Calculated properties

r2SCAN+rVV10 gives In3SbS6 [#11] a calculated bandgap energy of 1.9 eV.

DD-r2SCANH with spin-orbit coupling gives AgCu2PS4 [#31] a calculated bandgap energy of 2.5 eV.

r2SCAN meta-GGA gives MgInF5 [#15] a calculated bandgap energy of 5.5 eV.

HSE06 hybrid DFT gives SmAg3Te3 [#148] (remark: 4f levels left out) a calculated bandgap energy of 1.7 eV.